WNbTe₄ in Cm, monoclinic
functional: DFT-r2SCAN
remark: doubtful: it includes the strain energy of another functional's geometry
formation enthalpy: -0.30 eV/atom

La₃Na₃S₃Te₂Se in Cm, monoclinic
functional: SevenNet-0 (machine-learned potential)
formation enthalpy: -1.69 eV/atom

BaSrZn3O5 in Amm2
functional: DFT-HSE06
formation enthalpy: -1.78 eV/atom

AuCs₄Br₂Cl in P2/m, monoclinic
functional: DFT-PBEsol
formation enthalpy: -1.48 eV/atom

AlIn3PAsSb2 in Cm
functional: MS2
remark: doubtful: it includes the strain energy of another functional's geometry
formation enthalpy: -0.18 eV/atom

AgCd₂Y₃ in P4/mmm, tetragonal
functional: DFT (LDA)
formation enthalpy: -0.39 eV/atom

WTi₂ in C2/m, monoclinic
functional: DFT-HSE06
formation enthalpy: 0.07 eV/atom

Al₃Ni₂Ru in P4/mmm, tetragonal
functional: DFT-HSE06
formation enthalpy: -0.80 eV/atom

InGaBaS₄ in P4/nbm, tetragonal
functional: SevenNet-0 (machine-learned potential)
formation enthalpy: -1.11 eV/atom

ZrMnCu₂S₄ in Fmm2, orthorhombic
functional: DFT-PBEsol
formation enthalpy: -0.75 eV/atom

Sr₄BaN₂Se₂ in C2/m, monoclinic
functional: MACE-MPA-0 (machine-learned potential)
formation enthalpy: -1.11 eV/atom

H₃OBr in R3m, rhombohedral
functional: r2SCAN+D3(BJ)
formation enthalpy: -0.88 eV/atom